| formula | space group | theory | result | experiment |
|---|---|---|---|---|
| Bi2 C1 Sb1 Sc5 | P4/mmm, no. 123 | r²SCAN | site-resolved magnetic moment (C) -0.05 μ_B | - |
| Cr1 Ni1 Rh1 Ru1 | Pmmm, no. 47 | r²SCAN | site-resolved magnetic moment (Cr) -2.58 μ_B; site-resolved magnetic moment (Ni) 0.84 μ_B; site-resolved magnetic moment (Ru) 1.45 μ_B; site-resolved magnetic moment (Rh) 0.63 μ_B | - |
| C₁₈H₁₄CuN₈ | P-1, no. 2 | r2SCAN+rVV10 | site-resolved magnetic moment (Cu) 0.70 μ_B | - |
| chalcophanite (ZnMn₃O₇·3H₂O) | - | r2SCAN+U+rVV10 | site-resolved magnetic moment (Mn) 2.61 μ_B | - |
| Ag2BiTeO6 | R-3 | r²SCAN | site-resolved magnetic moment (Ag) 0.08 μ_B; site-resolved magnetic moment (Bi) 0.04 μ_B; site-resolved magnetic moment (O) 0.08 μ_B | - |
| Ca1 Sr11 | P4/mmm, no. 123 | r²SCAN | site-resolved magnetic moment (Ca) 0.06 μ_B | - |
| Co3 Fe2 Ti1 | Cmmm, no. 65 | r²SCAN | site-resolved magnetic moment (Ti) -0.32 μ_B | - |
| Eu2GdUO6 | Fm-3m | r2SCAN+U | site-resolved magnetic moment (Eu) 6.93 μ_B; site-resolved magnetic moment (Gd) 6.80 μ_B; site-resolved magnetic moment (U) 0.88 μ_B; site-resolved magnetic moment (O) -0.05 μ_B | - |
| Ca1 Cu1 Mg14 O16 | P4/mmm, no. 123 | r²SCAN | site-resolved magnetic moment (Cu) 0.67 μ_B | - |
| Br1 I2 V1 | C2/m, no. 12 | r2SCAN+U+rVV10 | site-resolved magnetic moment (V) 1.95 μ_B; site-resolved magnetic moment (I) -0.07 μ_B; site-resolved magnetic moment (Br) -0.03 μ_B | - |
| NiPd4Cu5 | P4/mmm | r²SCAN | site-resolved magnetic moment (Ni) 0.67 μ_B | - |
| zinc-blende chromium mononitride | - | r²SCAN | site-resolved magnetic moment (Cr) 1.80 μ_B; site-resolved magnetic moment (N) -0.11 μ_B | CrN (phase not stated): ordered moment 2.4 μB (for Cr, 77 K) |
| Cr2 Pt9 Ru1 | P4/mmm, no. 123 | r²SCAN | site-resolved magnetic moment (Cr) 3.17 μ_B; site-resolved magnetic moment (Ru) -1.97 μ_B | - |
| PaOTe | P4/nmm | r2SCAN+rVV10 | site-resolved magnetic moment (Pa) 0.77 μ_B; site-resolved magnetic moment (O) -0.03 μ_B; site-resolved magnetic moment (Te) -0.06 μ_B | - |
| Co3 La2 Sn1 | R-3m, no. 166 | r²SCAN | site-resolved magnetic moment (La) -0.25 μ_B; site-resolved magnetic moment (Co) 1.77 μ_B | - |
| Co1 Fe1 Pd4 | C2/m, no. 12 | r²SCAN | site-resolved magnetic moment (Fe) 3.44 μ_B; site-resolved magnetic moment (Co) 2.25 μ_B | - |